{"compound": "tetragonal rutile vanadium(IV) oxide", "system": "non-spin-polarized", "method": "DFT-HSE06", "theoretical electronic band gap [eV]": 0.00, "observed": "VO2 (monoclinic): band gap 0.7 eV (semiconducting phase below 67 C)"}